Computed values

r2SCAN+rVV10 gives DyLaO2Cl2 (No. 11) a bulk modulus K of 81 GPa.